We ran PBEsol on Ca$_{4}$Bi$_{4}$O$_{8}$IBr$_{3}$ (Cm, no. 8) ((010)-plane biaxial strain: -0.5%) and found that its CBM effective mass is 0.63 m_e.